{"formula": "Al₂NdLaO₆", "sg": "#155", "case": "temperature: 300", "xc": "Boltzmann equation in r²SCAN", "isotropic average of the lattice thermal conductivity tensor at 300 K (Boltzmann transport, r2SCAN meta-GGA) [W/m·K]": 6.92, "κ_lat along the lowest-conductivity axis (T = 300 K, r²SCAN) [W/m·K]": 6.20, "max/min LTC anisotropy at 300 K (DFT-r2SCAN + BTE)": 1.37, "mean fractional phonon linewidth at T = 300 K from r²SCAN Boltzmann transport calculations [%]": 2.30, "coherence fraction κC/(κP + κC) at 300 K from r2SCAN BTE calculations [%]": 10.00}
{"formula": "AlHg₂CuTe₄", "sg": "#17", "case": "temperature: 300", "xc": "Boltzmann equation in r²SCAN", "isotropic average of the lattice thermal conductivity tensor at 300 K (Boltzmann transport, r2SCAN meta-GGA) [W/m·K]": 0.62, "mean phonon Γ/ω (r2SCAN, 300 K) [%]": 5.2, "coherence fraction κC/(κP + κC) at 300 K from r2SCAN BTE calculations [%]": 15.90}
{"formula": "ScSbO₄", "sg": "#109", "case": "temperature: 300", "xc": "Boltzmann equation in r²SCAN", "isotropic average of the lattice thermal conductivity tensor at 300 K (Boltzmann transport, r2SCAN meta-GGA) [W/m·K]": 19.65, "lattice contribution to the thermal conductivity along the least conducting axis at 300 K, calculated by solving the BTE with the r²SCAN functional [W/m·K]": 18.42, "max/min LTC anisotropy at 300 K (DFT-r2SCAN + BTE)": 1.20, "mean fractional phonon linewidth at T = 300 K from r²SCAN Boltzmann transport calculations [%]": 1.09, "coherence fraction κC/(κP + κC) at 300 K from r2SCAN BTE calculations [%]": 2.04}
{"formula": "Si₄BC₄P", "sg": "#160", "case": "temperature: 300, grain: 20", "xc": "Boltzmann equation in r²SCAN+rVV10", "isotropic average of the lattice thermal conductivity tensor at 300 K (Boltzmann transport, r2SCAN meta-GGA) [W/m·K]": 321.69, "lattice contribution to the thermal conductivity along the least conducting axis at 300 K, calculated by solving the BTE with the r²SCAN functional [W/m·K]": 233.97, "max/min LTC anisotropy at 300 K (DFT-r2SCAN + BTE)": 1.56, "mean fractional phonon linewidth at T = 300 K from r²SCAN Boltzmann transport calculations [%]": 0.13, "coherence fraction κC/(κP + κC) at 300 K from r2SCAN BTE calculations [%]": 0.16, "average lattice thermal conductivity at 300 K for a grain size of 20 nm (r2SCAN+rVV10) [W/m·K]": 28.78}
{"formula": "Cs3Ag2GaS4", "sg": "P21/c", "case": "temperature: 300", "xc": "Boltzmann equation in r²SCAN+rVV10", "isotropic average of the lattice thermal conductivity tensor at 300 K (Boltzmann transport, r2SCAN meta-GGA) [W/m·K]": 0.28, "lattice contribution to the thermal conductivity along the least conducting axis at 300 K, calculated by solving the BTE with the r²SCAN functional [W/m·K]": 0.26, "max/min LTC anisotropy at 300 K (DFT-r2SCAN + BTE)": 1.21, "mean fractional phonon linewidth ⟨Γ/ω⟩ at T = 300 K from vdW-corrected r²SCAN [%]": 6.3, "wave-like tunneling fraction of the lattice thermal conductivity at 300 K from r2SCAN with van der Waals corrections [%]": 53}
{"formula": "CrLiO₂", "sg": "#62", "case": "temperature: 300, grain: 20", "xc": "Boltzmann equation in r²SCAN", "remark": "without scattering by spins", "isotropic average of the lattice thermal conductivity tensor at 300 K (Boltzmann transport, r2SCAN meta-GGA) [W/m·K]": 14.59, "lattice contribution to the thermal conductivity along the least conducting axis at 300 K, calculated by solving the BTE with the r²SCAN functional [W/m·K]": 11.80, "max/min LTC anisotropy at 300 K (DFT-r2SCAN + BTE)": 1.67, "average lattice thermal conductivity at 300 K for a grain size of 20 nm (BTE, r2SCAN) [W/m·K]": 6.64}
{"formula": "AlBN2", "sg": "I-42d", "case": "temperature: 300, grain: 20", "xc": "Boltzmann equation in r²SCAN", "isotropic average of the lattice thermal conductivity tensor at 300 K (Boltzmann transport, r2SCAN meta-GGA) [W/m·K]": 113.22, "lattice contribution to the thermal conductivity along the least conducting axis at 300 K, calculated by solving the BTE with the r²SCAN functional [W/m·K]": 99.39, "max/min LTC anisotropy at 300 K (DFT-r2SCAN + BTE)": 1.21, "mean fractional phonon linewidth at T = 300 K from r²SCAN Boltzmann transport calculations [%]": 0.20, "coherence fraction κC/(κP + κC) at 300 K from r2SCAN BTE calculations [%]": 0.00, "r²SCAN κl,avg at T = 300 K and grain size d = 20 nm [W/m·K]": 20.2}
{"formula": "Bi₂Ba₄Te", "sg": "#122", "case": "temperature: 300", "xc": "Boltzmann equation in r²SCAN+rVV10", "isotropic average of the lattice thermal conductivity tensor at 300 K (Boltzmann transport, r2SCAN meta-GGA) [W/m·K]": 1.00, "lattice contribution to the thermal conductivity along the least conducting axis at 300 K, calculated by solving the BTE with the r²SCAN functional [W/m·K]": 0.98, "max/min LTC anisotropy at 300 K (DFT-r2SCAN + BTE)": 1.06, "mean fractional phonon linewidth at T = 300 K from r²SCAN Boltzmann transport calculations [%]": 1.59, "coherence fraction κC/(κP + κC) at 300 K from r2SCAN BTE calculations [%]": 14.23}
{"formula": "Ca2PbZr3O9", "sg": "Pnma", "case": "temperature: 300", "xc": "Boltzmann equation in r²SCAN", "isotropic average of the lattice thermal conductivity tensor at 300 K (Boltzmann transport, r2SCAN meta-GGA) [W/m·K]": 1.68, "lattice contribution to the thermal conductivity along the least conducting axis at 300 K, calculated by solving the BTE with the r²SCAN functional [W/m·K]": 1.57, "max/min LTC anisotropy at 300 K (DFT-r2SCAN + BTE)": 1.19, "mean phonon Γ/ω (r2SCAN, 300 K) [%]": 4.4, "r2SCAN coherence fraction κC/(κP + κC) at 300 K [%]": 49}
{"formula": "LaAsO₄", "sg": "#141", "case": "temperature: 300", "xc": "Boltzmann equation in r²SCAN", "isotropic average of the lattice thermal conductivity tensor at 300 K (Boltzmann transport, r2SCAN meta-GGA) [W/m·K]": 9.21, "lattice contribution to the thermal conductivity along the least conducting axis at 300 K, calculated by solving the BTE with the r²SCAN functional [W/m·K]": 7.95, "max/min LTC anisotropy at 300 K (DFT-r2SCAN + BTE)": 1.47, "mean fractional phonon linewidth at T = 300 K from r²SCAN Boltzmann transport calculations [%]": 1.34, "coherence fraction κC/(κP + κC) at 300 K from r2SCAN BTE calculations [%]": 3.33}
{"formula": "YLu₅N₆", "sg": "#12", "case": "temperature: 300, grain: 50", "xc": "Boltzmann equation in r²SCAN", "isotropic average of the lattice thermal conductivity tensor at 300 K (Boltzmann transport, r2SCAN meta-GGA) [W/m·K]": 14.66, "lattice contribution to the thermal conductivity along the least conducting axis at 300 K, calculated by solving the BTE with the r²SCAN functional [W/m·K]": 13.56, "max/min LTC anisotropy at 300 K (DFT-r2SCAN + BTE)": 1.14, "mean fractional phonon linewidth at T = 300 K from r²SCAN Boltzmann transport calculations [%]": 1.40, "r²SCAN κl,avg at T = 300 K and grain size d = 50 nm [W/m·K]": 6.8}
{"formula": "GaIrSi", "sg": "#41", "case": "temperature: 300", "xc": "Boltzmann equation in r²SCAN", "isotropic average of the lattice thermal conductivity tensor at 300 K (Boltzmann transport, r2SCAN meta-GGA) [W/m·K]": 7.91, "lattice contribution to the thermal conductivity along the least conducting axis at 300 K, calculated by solving the BTE with the r²SCAN functional [W/m·K]": 7.76, "max/min LTC anisotropy at 300 K (DFT-r2SCAN + BTE)": 1.03, "mean fractional phonon linewidth at T = 300 K from r²SCAN Boltzmann transport calculations [%]": 0.80, "coherence fraction κC/(κP + κC) at 300 K from r2SCAN BTE calculations [%]": 3.00}
{"formula": "TlSe-type InTlS₂", "case": "temperature: 300", "xc": "Boltzmann equation in r²SCAN+rVV10", "isotropic average of the lattice thermal conductivity tensor at 300 K (Boltzmann transport, r2SCAN meta-GGA) [W/m·K]": 0.98, "lattice contribution to the thermal conductivity along the least conducting axis at 300 K, calculated by solving the BTE with the r²SCAN functional [W/m·K]": 0.40, "max/min LTC anisotropy at 300 K (DFT-r2SCAN + BTE)": 5.35, "mean fractional phonon linewidth at T = 300 K from r²SCAN Boltzmann transport calculations [%]": 7.60, "coherence fraction κC/(κP + κC) at 300 K from r2SCAN BTE calculations [%]": 12.58}
{"formula": "Zn₃TeS₂", "sg": "#36", "case": "temperature: 300", "xc": "Boltzmann equation in r²SCAN+rVV10", "isotropic average of the lattice thermal conductivity tensor at 300 K (Boltzmann transport, r2SCAN meta-GGA) [W/m·K]": 14.80, "smallest principal value of the lattice thermal conductivity tensor at 300 K from r²SCAN with van der Waals interactions [W/m·K]": 14.3, "max/min LTC anisotropy at 300 K (DFT-r2SCAN + BTE)": 1.08, "mean fractional phonon linewidth at T = 300 K from r²SCAN Boltzmann transport calculations [%]": 1.39, "coherence fraction κC/(κP + κC) at 300 K from r2SCAN BTE calculations [%]": 0.89}
{"formula": "half-Heusler NbIrGe", "sg": "F-43m", "case": "temperature: 300, grain: 20", "xc": "Boltzmann equation in r²SCAN+rVV10", "isotropic average of the lattice thermal conductivity tensor at 300 K (Boltzmann transport, r2SCAN meta-GGA) [W/m·K]": 33.23, "lattice contribution to the thermal conductivity along the least conducting axis at 300 K, calculated by solving the BTE with the r²SCAN functional [W/m·K]": 33.23, "max/min LTC anisotropy at 300 K (DFT-r2SCAN + BTE)": 1.00, "mean fractional phonon linewidth at T = 300 K from r²SCAN Boltzmann transport calculations [%]": 0.23, "coherence fraction κC/(κP + κC) at 300 K from r2SCAN BTE calculations [%]": 0.45, "average lattice thermal conductivity at 300 K for a grain size of 20 nm (r2SCAN+rVV10) [W/m·K]": 8}
{"formula": "SiTe₂", "sg": "#14", "case": "temperature: 300", "xc": "Boltzmann equation in r²SCAN+rVV10", "isotropic average of the lattice thermal conductivity tensor at 300 K (Boltzmann transport, r2SCAN meta-GGA) [W/m·K]": 1.36, "lattice contribution to the thermal conductivity along the least conducting axis at 300 K, calculated by solving the BTE with the r²SCAN functional [W/m·K]": 0.61, "max/min LTC anisotropy at 300 K (DFT-r2SCAN + BTE)": 3.22, "mean fractional phonon linewidth at T = 300 K from r²SCAN Boltzmann transport calculations [%]": 1.00, "coherence fraction κC/(κP + κC) at 300 K from r2SCAN BTE calculations [%]": 4.00}
{"formula": "InC₃Te", "sg": "#166", "case": "temperature: 300", "xc": "Boltzmann equation in r²SCAN+rVV10", "remark": "without scattering by electrons", "isotropic average of the lattice thermal conductivity tensor at 300 K (Boltzmann transport, r2SCAN meta-GGA) [W/m·K]": 113.46, "lattice contribution to the thermal conductivity along the least conducting axis at 300 K, calculated by solving the BTE with the r²SCAN functional [W/m·K]": 0.75, "κ_lat anisotropy (most conductive over least conductive direction) at T = 300 K in r2SCAN with a dispersion correction": 227.8}
{"formula": "SnGe₄Te₅", "sg": "#160", "case": "temperature: 300", "xc": "Boltzmann equation in r²SCAN+rVV10", "isotropic average of the lattice thermal conductivity tensor at 300 K (Boltzmann transport, r2SCAN meta-GGA) [W/m·K]": 2.14, "lattice contribution to the thermal conductivity along the least conducting axis at 300 K, calculated by solving the BTE with the r²SCAN functional [W/m·K]": 1.36, "max/min LTC anisotropy at 300 K (DFT-r2SCAN + BTE)": 1.86, "mean fractional phonon linewidth at T = 300 K from r²SCAN Boltzmann transport calculations [%]": 2.04, "coherence fraction κC/(κP + κC) at 300 K from r2SCAN BTE calculations [%]": 11.76}
{"formula": "CdHgS₂", "sg": "#115", "case": "temperature: 300", "xc": "Boltzmann equation in r²SCAN+rVV10", "isotropic average of the lattice thermal conductivity tensor at 300 K (Boltzmann transport, r2SCAN meta-GGA) [W/m·K]": 0.97, "lattice contribution to the thermal conductivity along the least conducting axis at 300 K, calculated by solving the BTE with the r²SCAN functional [W/m·K]": 0.63, "max/min LTC anisotropy at 300 K (DFT-r2SCAN + BTE)": 1.80, "mean fractional phonon linewidth ⟨Γ/ω⟩ at T = 300 K from vdW-corrected r²SCAN [%]": 6.0, "coherence fraction κC/(κP + κC) at 300 K from r2SCAN BTE calculations [%]": 11.27}
{"formula": "Pd3TeO6", "sg": "C2/m", "case": "temperature: 300", "xc": "Boltzmann equation in r²SCAN", "isotropic average of the lattice thermal conductivity tensor at 300 K (Boltzmann transport, r2SCAN meta-GGA) [W/m·K]": 18.58, "lattice contribution to the thermal conductivity along the least conducting axis at 300 K, calculated by solving the BTE with the r²SCAN functional [W/m·K]": 11.64, "max/min LTC anisotropy at 300 K (DFT-r2SCAN + BTE)": 1.91, "mean fractional phonon linewidth at T = 300 K from r²SCAN Boltzmann transport calculations [%]": 0.88, "coherence fraction κC/(κP + κC) at 300 K from r2SCAN BTE calculations [%]": 1.09}
{"formula": "wurtzite BeO", "sg": "P63mc", "case": "temperature: 300, grain: 20", "xc": "Boltzmann equation in r²SCAN", "isotropic average of the lattice thermal conductivity tensor at 300 K (Boltzmann transport, r2SCAN meta-GGA) [W/m·K]": 379.22, "lattice contribution to the thermal conductivity along the least conducting axis at 300 K, calculated by solving the BTE with the r²SCAN functional [W/m·K]": 376.24, "max/min LTC anisotropy at 300 K (DFT-r2SCAN + BTE)": 1.01, "mean fractional phonon linewidth at T = 300 K from r²SCAN Boltzmann transport calculations [%]": 0.18, "coherence fraction κC/(κP + κC) at 300 K from r2SCAN BTE calculations [%]": 0.03, "r²SCAN κl,avg at T = 300 K and grain size d = 20 nm [W/m·K]": 55.8, "experiment": "thermal conductivity = 272 W/(m K) (ceramic, 300 K, 2% porosity)"}
{"formula": "GaSiSe", "sg": "R-3m", "case": "temperature: 300", "xc": "Boltzmann equation in r²SCAN+rVV10", "isotropic average of the lattice thermal conductivity tensor at 300 K (Boltzmann transport, r2SCAN meta-GGA) [W/m·K]": 23.09, "lattice contribution to the thermal conductivity along the least conducting axis at 300 K, calculated by solving the BTE with the r²SCAN functional [W/m·K]": 2.06, "κ_lat anisotropy (most conductive over least conductive direction) at T = 300 K in r2SCAN with a dispersion correction": 16.3, "mean fractional phonon linewidth ⟨Γ/ω⟩ at T = 300 K from vdW-corrected r²SCAN [%]": 0.6, "coherence fraction κC/(κP + κC) at 300 K from r2SCAN BTE calculations [%]": 0.00}
{"formula": "Al₃CuK₂Te₆", "sg": "#15", "case": "temperature: 300", "xc": "Boltzmann equation in r²SCAN", "isotropic average of the lattice thermal conductivity tensor at 300 K (Boltzmann transport, r2SCAN meta-GGA) [W/m·K]": 0.34, "lattice contribution to the thermal conductivity along the least conducting axis at 300 K, calculated by solving the BTE with the r²SCAN functional [W/m·K]": 0.21, "max/min LTC anisotropy at 300 K (DFT-r2SCAN + BTE)": 2.07, "mean phonon Γ/ω (r2SCAN, 300 K) [%]": 7.2, "r2SCAN coherence fraction κC/(κP + κC) at 300 K [%]": 54}
{"formula": "CdMg₂Cl₆", "sg": "#12", "case": "temperature: 300", "xc": "Boltzmann equation in r²SCAN+rVV10", "isotropic average of the lattice thermal conductivity tensor at 300 K (Boltzmann transport, r2SCAN meta-GGA) [W/m·K]": 2.60, "smallest principal value of the lattice thermal conductivity tensor at 300 K from r²SCAN with van der Waals interactions [W/m·K]": 0.79, "max/min LTC anisotropy at 300 K (DFT-r2SCAN + BTE)": 4.54, "mean fractional phonon linewidth ⟨Γ/ω⟩ at T = 300 K from vdW-corrected r²SCAN [%]": 3.1, "coherence fraction κC/(κP + κC) at 300 K from r2SCAN BTE calculations [%]": 7.95}
{"formula": "calcite-type AlBO₃", "case": "temperature: 300", "xc": "Boltzmann equation in r²SCAN", "isotropic average of the lattice thermal conductivity tensor at 300 K (Boltzmann transport, r2SCAN meta-GGA) [W/m·K]": 44.34, "lattice contribution to the thermal conductivity along the least conducting axis at 300 K, calculated by solving the BTE with the r²SCAN functional [W/m·K]": 42.54, "max/min LTC anisotropy at 300 K (DFT-r2SCAN + BTE)": 1.06, "mean fractional phonon linewidth at T = 300 K from r²SCAN Boltzmann transport calculations [%]": 0.55, "coherence fraction κC/(κP + κC) at 300 K from r2SCAN BTE calculations [%]": 1.04}
{"formula": "TlIn3S3", "sg": "Pnnm", "case": "temperature: 300", "xc": "Boltzmann equation in r²SCAN+rVV10", "isotropic average of the lattice thermal conductivity tensor at 300 K (Boltzmann transport, r2SCAN meta-GGA) [W/m·K]": 1.12, "mean fractional phonon linewidth at T = 300 K from r²SCAN Boltzmann transport calculations [%]": 2.70, "coherence fraction κC/(κP + κC) at 300 K from r2SCAN BTE calculations [%]": 11.00}
{"formula": "SnCdAgLiSe₄", "sg": "#82", "case": "temperature: 300", "xc": "Boltzmann equation in r²SCAN", "isotropic average of the lattice thermal conductivity tensor at 300 K (Boltzmann transport, r2SCAN meta-GGA) [W/m·K]": 1.39, "lattice contribution to the thermal conductivity along the least conducting axis at 300 K, calculated by solving the BTE with the r²SCAN functional [W/m·K]": 1.34, "max/min LTC anisotropy at 300 K (DFT-r2SCAN + BTE)": 1.10, "mean phonon Γ/ω (r2SCAN, 300 K) [%]": 3.5, "coherence fraction κC/(κP + κC) at 300 K from r2SCAN BTE calculations [%]": 5.98}
{"formula": "InRbAs₄", "sg": "#5", "case": "temperature: 300", "xc": "Boltzmann equation in r²SCAN+rVV10", "isotropic average of the lattice thermal conductivity tensor at 300 K (Boltzmann transport, r2SCAN meta-GGA) [W/m·K]": 1.29, "lattice contribution to the thermal conductivity along the least conducting axis at 300 K, calculated by solving the BTE with the r²SCAN functional [W/m·K]": 0.49, "max/min LTC anisotropy at 300 K (DFT-r2SCAN + BTE)": 4.23, "mean fractional phonon linewidth at T = 300 K from r²SCAN Boltzmann transport calculations [%]": 2.00, "coherence fraction κC/(κP + κC) at 300 K from r2SCAN BTE calculations [%]": 4.00}
{"formula": "SnK₄Si₇As₁₂", "sg": "#15", "case": "temperature: 300", "xc": "Boltzmann equation in r²SCAN", "isotropic average of the lattice thermal conductivity tensor at 300 K (Boltzmann transport, r2SCAN meta-GGA) [W/m·K]": 0.91, "lattice contribution to the thermal conductivity along the least conducting axis at 300 K, calculated by solving the BTE with the r²SCAN functional [W/m·K]": 0.41, "max/min LTC anisotropy at 300 K (DFT-r2SCAN + BTE)": 2.86, "mean phonon Γ/ω (r2SCAN, 300 K) [%]": 2.9, "r2SCAN coherence fraction κC/(κP + κC) at 300 K [%]": 28}
{"formula": "Ge₄Se₃S", "sg": "#160", "case": "temperature: 300", "xc": "Boltzmann equation in r²SCAN+rVV10", "isotropic average of the lattice thermal conductivity tensor at 300 K (Boltzmann transport, r2SCAN meta-GGA) [W/m·K]": 4.63, "lattice contribution to the thermal conductivity along the least conducting axis at 300 K, calculated by solving the BTE with the r²SCAN functional [W/m·K]": 0.58, "max/min LTC anisotropy at 300 K (DFT-r2SCAN + BTE)": 11.56, "mean fractional phonon linewidth at T = 300 K from r²SCAN Boltzmann transport calculations [%]": 2.02, "coherence fraction κC/(κP + κC) at 300 K from r2SCAN BTE calculations [%]": 2.69}
{"formula": "CuLiAs₂", "sg": "#33", "case": "temperature: 300", "xc": "Boltzmann equation in r²SCAN", "isotropic average of the lattice thermal conductivity tensor at 300 K (Boltzmann transport, r2SCAN meta-GGA) [W/m·K]": 3.63, "lattice contribution to the thermal conductivity along the least conducting axis at 300 K, calculated by solving the BTE with the r²SCAN functional [W/m·K]": 3.30, "max/min LTC anisotropy at 300 K (DFT-r2SCAN + BTE)": 1.21, "mean fractional phonon linewidth at T = 300 K from r²SCAN Boltzmann transport calculations [%]": 3.43, "coherence fraction κC/(κP + κC) at 300 K from r2SCAN BTE calculations [%]": 4.66}
{"formula": "In₂MgSe₂I₂", "sg": "#166", "case": "temperature: 300", "xc": "Boltzmann equation in r²SCAN+rVV10", "isotropic average of the lattice thermal conductivity tensor at 300 K (Boltzmann transport, r2SCAN meta-GGA) [W/m·K]": 4.51, "lattice contribution to the thermal conductivity along the least conducting axis at 300 K, calculated by solving the BTE with the r²SCAN functional [W/m·K]": 0.59, "κ_lat anisotropy (most conductive over least conductive direction) at T = 300 K in r2SCAN with a dispersion correction": 10.9, "mean fractional phonon linewidth ⟨Γ/ω⟩ at T = 300 K from vdW-corrected r²SCAN [%]": 2.7, "coherence fraction κC/(κP + κC) at 300 K from r2SCAN BTE calculations [%]": 1.00}